First-principles data

formula  case  theory  remark  result
Si-I  Ga_Si-Au_Si, charge +1, spin 1/2, about Cs symmetry, nucleus: Si with 4 Si at 2.33 to 2.36 Å, 6.14 Å from the atom with the most spin, mean of 2 alike  r²SCAN on HSE06 geometries  the isotropic part lacks core polarization  isotropic ²⁹Si hyperfine coupling a -11.5 MHz; axial ²⁹Si hyperfine coupling b (A∥ = a + 2b) -3.89 MHz
Pca2₁ ZrO2 with an uncompensated oxygen-vacancy concentration of 3.12% of the O sublattice  constrained to polar-phase (001) (ε_biaxial = -2%), own most stable orientation, Zr32O62 per cell  r²SCAN+rVV10  not checked against measurements  shortest edge of the pseudocubic cell 4.962 Å; middle edge of the pseudocubic cell 5.163 Å; longest edge of the pseudocubic cell 5.282 Å
initially clean NiSi(010) (Pnma setting, b the shortest axis) after adsorption of 0.9 O/nm²  reaction 1/2 O2(g) → O(surface), simulation cell with a 1.13 nm² cross-section parallel to the surface  r²SCAN+rVV10  not checked against measurements; a rebuilt layer, which a real surface needn't reach; the starting surface has a lower form  mean reaction energy (from zero up to this coverage) -3.77 eV
post-reaction complex for the gas-phase ligand metathesis ReF6 + Al(C2H5)3 → Re(C2H5)F5 + Al(C2H5)2F  doublet spin state  PW6B95-D3(BJ)//ωB97X-D3(BJ)  not checked against measurements; strong spin-orbit coupling is left out  enthalpy at 298 K relative to the separated reactants -238.9 kJ/mol
amorphous In-Ga-Zn oxide (In:Ga:Zn = 2:3:1)  In atom (neighbours O at 2.02, 2.04, 2.07, 2.18 and 2.40 Å; nearest metal Ga at 2.90 Å; 2.54 Å from the defect) at an O vacancy (charge +2; the missing O was bonded to 1 In and 2 Ga; nearest metals Ga at 2.4 Å, In at 2.5 Å, Ga at 3.4 Å, In at 3.4 Å and Ga at 3.4 Å)  HSE06 ΔSCF on r²SCAN geometries  not checked against measurements; a learned potential made the glass; includes a lasting rearrangement of the glass; without the cell's charged background, about 0.2 eV higher per unit of positive charge  core-level In 3d binding-energy shift (relative to its element's mean in the defect-free film) 0.37 eV
Ru(0001), with a quarter layer of O in hcp hollows (2×2)  Cl atom (in Cl3Si; bonded to Si, and to Ru of the surface; one of 4 alike) of the adsorbed product of the step Si2Cl6 → SiCl3* + SiCl3* (SiCl3 = trichlorosilyl), coverage 0.99 per nm²  r²SCAN ΔSCF on r²SCAN+rVV10 geometries  its lab check passed, but had no case like this; the product may have lower forms  core-level Cl 2p3/2 binding energy (from the Fermi level, calibrated to one measured line) 199.43 eV
clean amorphous Al2O3 surface  one impact of a neutral 25 eV Ar atom, along the surface normal, targeted 0.1 Å off the highest Al atom, path 0.10 Å from Al (0.5 Å below the top) and 1.69 Å from O (at the top), 0 K slab, depth zero at the host's highest atom, positive downward  r²SCAN molecular dynamics  one trajectory, not a mean; a learned potential made the glass  kinetic energy of the slab (at 1.2 fs) 0.00 eV; kinetic energy of the slab (at 7.1 fs) 0.00 eV; kinetic energy of the slab (at 13 fs) 0.00 eV; kinetic energy of the slab (at 19 fs) 0.08 eV; kinetic energy of the slab (at 25.9 fs) 5.72 eV; kinetic energy of the slab (at 27.4 fs) 9.61 eV
reaction of Si(OH)F2-OH with HF in water that breaks the Si-O bond  associative pathway, 3 additional explicit waters, etchant concentration 1 mol/L  r²SCAN-D4/SMD//B3LYP-D4  this method missed its lab check  Gibbs energy of the reactant complex relative to the separated reactants (25 °C) 9.1 kJ/mol; Gibbs energy of the first intermediate relative to the separated reactants (adduct, 25 °C) 5.5 kJ/mol; Gibbs energy of the second intermediate relative to the separated reactants (adduct, 25 °C) 6.7 kJ/mol; Gibbs energy of the product complex relative to the separated reactants (25 °C) 9.5 kJ/mol
Ge(111), with one F on each top Ge atom  etch step (*Ge)GeF3 + F(g) → *Ge• + GeF4(g) (F• breaking the last Ge-Ge back bond; once the site has reacted with 2 F2), 1.25 nm² cell  r²SCAN+rVV10  an adsorbed atom starts beneath the surface  zero-point correction to the reaction energy (from the separated reactants to the separated products) 0.04 eV
gaseous SF2  name: sulfur difluoride  binary-encounter-Bethe (BEB) theory on G0W0 levels//ωB97X-D3(BJ)  not checked against measurements  total electron-impact ionization cross section at 100 eV 5.46 Å²; total electron-impact ionization cross section at 200 eV 4.77 Å²; total electron-impact ionization cross section at 500 eV 3.03 Å²; total electron-impact ionization cross section at 1000 eV 1.90 Å²
AlN(0001), with OH on three in four of the top Al atoms and H2O on the rest  etch step *Al + *OH + HI(g) → *Al-I + H2O(g) (HI turning OH into H2O), 1.00 nm² cell  RPBE//r²SCAN+rVV10  not checked against measurements; other bonds change too; the polar slab has an unscreened field; the surface is metastable, as it has a lower form  reaction energy (from the separated reactants to the separated products) 0.22 eV
2×1 dimer-reconstructed (100) face of Si0.5Ge0.5, with one Cl bonded to each dimer atom, once it has adsorbed 13.1 × 10¹⁴ O cm⁻²  simulation cell with a 1.23 nm² cross-section parallel to the surface  r²SCAN+rVV10  a rebuilt layer, which a real surface needn't reach; from a provisional projection; one random arrangement of the alloy  mean O-Si ICOHP (added O bonded to 2 Si) -8.74 eV; mean O-Si bond order ICOBI (added O bonded to 2 Si) 0.75